Simulation summary

compound	space group	functional	result
LiIrGa2	Fm-3m	PBEsol	logarithmic average frequency of the Eliashberg function α²F(ω) with spin-orbit effects 9.5 meV; clean-limit London penetration depth with spin-orbit coupling 38 nm; ξ_clean (incl. spin-orbit coupling) 158 nm; spread of SC gap Δ(k) over the FS (w/ SOC) 35 %; λ⟨ω²⟩ with SOC 168 meV²
technetium osmium carbide (Tc2OsC)	P-6m2, hexagonal	PBEsol	logarithmic average frequency of the Eliashberg function α²F(ω) with spin-orbit effects 30.1 meV; clean-limit London penetration depth with spin-orbit coupling 36 nm; ξ_clean (incl. spin-orbit coupling) 1816 nm; λ⟨ω²⟩ with SOC 622 meV²
intermetallic Ra2Mg	I4/mmm, tetragonal	PBEsol	logarithmic average frequency of the Eliashberg function α²F(ω) with spin-orbit effects 7.1 meV; λ⟨ω²⟩ with SOC 35 meV²